Simulation summary

Calculations on the process NiBr(g) + e⁻ → Ni⁺(g) + Br(g) + 2e⁻ with CCSD(T)//ωB97X-D3(BJ) (remark: not checked against measurements; includes a large, rough spin-orbit shift) yield a 0 K thermochemical threshold energy of 10.97 eV.

With r²SCAN-D4//ωB97X-D3(BJ), we obtain for the EI fragmentation Ge(SiH$_3$)$_4$ + e⁻ → [SiH$_3$]⁺ + Ge(SiH$_3$)$_3$ + 2e⁻ (gas phase) (remark: not checked against measurements) a 0 K thermochemical threshold energy of 11.13 eV.

Calculations on the gas-phase ion-pair formation e⁻ + RuCpCl(CO)2 → RuCpCl(CO)⁻ + CO⁺ + e⁻ with r²SCAN-D4//ωB97X-D3(BJ) (remark: not checked against measurements) yield a 0 K thermochemical threshold energy of 13.78 eV.

Calculations on WOCl$_3$(OH$_2$)⁻ formation by electron attachment to gas-phase WOCl$_4$(OH$_2$) with loss of a neutral chlorine atom with B2GP-PLYP-D3(BJ)//ωB97X-D3(BJ) (remark: not checked against measurements; a ground state's spin is unsure) yield a 0 K thermochemical threshold energy of 1.00 eV.